hafnium oxide (Hf$_2$O) (space group Pnnm) | DFT-r2SCAN | Hf-5d N(E$_F$) per eV per Hf atom: 0.31 | O-2p N(E$_F$) per eV per O atom: 0.035
SrCaAg4 (space group Imm2) | DFT-r2SCAN | free-carrier plasma energy without interband screening: 4.80 eV | smallest principal Drude plasma energy ħω_p: 4.29 eV | energy of the lowest plasmon mode: 8.02 eV | quasi-static Q$_{LSPR}$ (−ε$_1$/ε$_2$) at 633 nm: 0.76 | absorptance averaged over the solar spectrum in the opaque limit: 31 % | visible light transmission (VLT) through a 10 nm film: 35 %
Pd$_9$AuIn$_2$ intermetallic (space group P4/mmm) | DFT-r2SCAN | ΔE$_f$: -0.34 eV/atom
LaYCu4 (space group Immm) | DFT-r2SCAN | modulus of rigidity: 19.2 GPa | tensile modulus: 53.3 GPa | ν: 0.39 | mass density: 6.88 g/cm3 | bulk modulus (K): 76.6 GPa | A$_U$: 0.32
thallium manganese protactinium oxide (TlMnPaO$_6$) (space group P312) | DFT-r2SCAN | closest Mn–O contact distance: 1.92 Å | closest Pa–O contact distance: 2.20 Å | closest Tl–O contact distance: 2.23 Å
C$_{12}$H$_{32}$N$_2$O$_{20}$P$_4$Sn$_6$ (space group P$\bar{1}$) | r2SCAN+rVV10 | calculated lowest direct bandgap: 3.89 eV | calculated E$_g$ (with SOC): 3.88 eV
K2LaCeS4 (space group P2/m) | r2SCAN+rVV10 shifted to the HSE06 gap | long-wavelength refractive index: 1.99 | electronic part of the relative permittivity (ε$_{el}$): 3.98 | n at 589 nm: 2.05 | optical birefringence (λ → ∞): 0.099 | optical birefringence at 589 nm: 0.114 | V$_d$: 25
calcium cadmium bromide (Ca$_2$CdBr$_6$) (space group C2/m) | r2SCAN with spin–orbit coupling | valence-band spin-splitting energy: 0.00 meV | α (VB spin splitting): 0.00 eV Å | spin-splitting energy ΔE (CB): 0.00 meV | spin-splitting coefficient α$_{CB}$: 0.00 eV Å
yttrium ruthenium boride (YRu$_2$B$_2$) (space group I4/mmm) | DFT-r2SCAN | Y 4d electron count per atom (filled states): 1.7 | occupied Y 4d band center relative to the Fermi level: -2.77 eV | Ru 4d electron count per atom (filled states): 7.3 | occupied Ru 4d band center relative to the Fermi level: -2.95 eV | B 2p electron count per atom (filled states): 2.3 | occupied B 2p band center relative to the Fermi level: -3.60 eV
SrH$_2$Br$_4$ (space group I$\bar{4}$2d) | r2SCAN+rVV10 | hole effective mass in the ab plane: 7.5 m₀ | effective hole mass along the crystallographic c axis: 1.0 m₀
NbPd$_6$Ga intermetallic (space group P4/mmm) | DFT-r2SCAN | interband contribution to ε$_2$ at 3 eV: 19 | interband contribution to ε$_2$ at 5 eV: 7.2
KCaBiCl6 (space group P-31c) | r2SCAN+rVV10 | hole effective mass in the ab plane: 19 m₀ | effective hole mass along the crystallographic c axis: 21 m₀
CaRhIn intermetallic (space group P$\bar{6}$2m) | DFT-r2SCAN | mean net atomic charge of Ca from Bader analysis: 1.34 e | mean net atomic charge of Rh from Bader analysis: -1.37 e | mean net atomic charge of In from Bader analysis: 0.03 e
barium yttrium antimonide (Ba$_3$YSb$_3$) (space group C2/c) | r2SCAN+rVV10 | energy separation between the two highest valence bands: 0.48 eV
CaLaFeWO6 (space group P1) | r2SCAN+U | closest W–O contact distance: 1.90 Å | closest Fe–O contact distance: 2.03 Å | closest Ca–O contact distance: 2.36 Å | closest La–O contact distance: 2.37 Å
AgAu$_3$Zn intermetallic (space group P$\bar{1}$) | DFT-r2SCAN | calculated E$_g$ (with SOC): 0.00 eV